First-principles data

| crystal | space group | theory | result |
|---|---|---|---|
| Ni3VSe3S | R3m | DFT (r2SCAN) | ΔE$_f$ -0.58 eV/atom |
| NbCo$_2$Pt | P4/mmm, #123 | DFT (r2SCAN) | magnetic polarization J 0.21 T; P(E$_F$) -54 % |
| LiPbSbS$_3$ | P2$_1$/m, #11 | DFT (r2SCAN) | effective mass of electrons along the crystallographic b axis 0.18 m_0; electron effective mass m$_e$* at 9° from a 0.33 m_0; conduction-band effective mass at 9° from the normal to the (001) plane 1.2 m_0 |
| CaLaZn2 | Fm-3m | DFT (r2SCAN) | volume-normalized absorption cross section of a small nanosphere in water (400–700 nm) 27 μm²/μm³; volume-normalized absorption cross section of a small nanosphere in water (700–1350 nm) 7.2 μm²/μm³ |
| CaAu$_3$Ga$_3$ | P2$_1$/m, #11 | DFT (r2SCAN) | partial DOS of Ca 3d states at E$_F$ per eV and Ca atom 0.38; partial DOS of Au 5d states at E$_F$ per eV and Au atom 0.088; partial DOS of Ga 4s states at E$_F$ per eV and Ga atom 0.083; partial DOS of Ga 4p states at E$_F$ per eV and Ga atom 0.41 |
| Mn$_2$GaB$_2$ | Cmmm, #65 | DFT (r2SCAN) | ΔE$_f$ -0.29 eV/atom |
| Zn$_{13}$In | Fm$\bar{3}$c, #226 | DFT (r2SCAN) | ΔE$_f$ 0.01 eV/atom |
| Cs$_2$CdVBr$_6$ | Fm$\bar{3}$m, #225 | r2SCAN + spin-orbit coupling | magnetic anisotropy energy density -0.0068 MJ/m³; magnetocrystalline anisotropy energy -0.013 meV per magnetic atom |